DFT (PBEsol) gives a (010)-cut slab of NiRb2S2 (about 11 Å thick (on the ordered crystal's own axes), with Te for the outermost S) a mean NN distance of 2.655 Å, a thickness between the outermost atoms of 10.57 Å and a shortest interatomic distance between a substituted site and the remainder of the film of 2.481 Å.
hybrid DFT (HSE06) gives tetragonal Au2IrZn5 (I4/mmm) an electronic density of states near the Fermi level (within about 0.2 eV) of 0.213 states/eV per atom.
DFT (r2SCAN) gives Pb substituting for Sn (site 6 of 8) in Au5Cu3Sn8 (P3m1) (1 in 24) a unit-cell parameter a of 4.291 Å, a cell length c of 21.43 Å, a mean dopant–neighbour distance over the 6 closest atoms of 2.873 Å and a ΔV/V (per-atom volumes) of 0.403 %.
DFT (PBEsol) gives a neutral In vacancy (4-fold site) in In3Au3PdSn2 (P3m1) (36-atom cell, from the pure elements) (remark: doubtful: a reported test of magnetic order or of stability may not show what is said of it) a formation enthalpy of 0.83 eV.